Calculated properties

compound & system & functional & remark & transition-state energy relative to that on the clean surface, both referenced to the gas phase [eV] \\
\hline
reaction Rh(acac)(cod)* → Rh(CH3C(O)CHC(CH2)O)(cod)* + H* on Rh(111) precovered with 5.7 NH per nm² & 1.57 nm² cell, acac: acetylacetonate, cod: 1,5-cyclooctadiene & optB88-vdW//rev-vdW-DF2 & the same calculation in rev-vdW-DF2 missed its lab check on clean surfaces' barriers; it binds differently on the clean surface & 2.23 \\
surface reaction CH3CH(CH3)OH(ads) → CH3C(CH3)OH(ads) + H(ads) on Ru(0001) precovered with 1.9 ethylcyclopentadienyl groups per nm² & cell cross-section 1.59 nm^2 & RPBE//rev-vdW-DF2 & the clean surface's cell may differ in width & 0.62 \\